Calculated properties

[r2SCAN+rVV10] RbTaS2 [P63/mmc, No. 194]: heat of formation = -1.31 eV atom⁻¹
[r2SCAN+rVV10] Sr3Ag8TiNb3O13 [P-1]: heat of formation = -2.25 eV atom⁻¹
[r²SCAN] TcCo3Si4 [R3]: heat of formation = -0.45 eV atom⁻¹
[r²SCAN] V7S13 [R3]: heat of formation = -1.06 eV atom⁻¹
[r²SCAN] Ta4CN3 [Pm-3m, No. 221]: heat of formation = -0.91 eV atom⁻¹
[HSE] HgAl2SnAs4 [I-42m, No. 121]: heat of formation = -0.32 eV atom⁻¹
[vdW-DF3-opt2] calcium diazenide [R-3m, No. 166]: heat of formation = -0.56 eV atom⁻¹
[r²SCAN] magnesium telluride [R-3m, No. 166]: heat of formation = -1.00 eV atom⁻¹ [observed: MgTe (phase not stated): formation enthalpy = -50 kcal/mol (298 K)]
[r²SCAN] InGaP2 [P3m1, No. 156]: heat of formation = -0.40 eV atom⁻¹
[r²SCAN] TiCo6Be2Ga3 [Immm, No. 71]: heat of formation = -0.26 eV atom⁻¹
[r²SCAN] Mn5Co6Ge [Immm]: heat of formation = -0.17 eV atom⁻¹
[r2SCAN+rVV10] Rb7Na3Er4(IO3)F21 [R3]: heat of formation = -3.39 eV atom⁻¹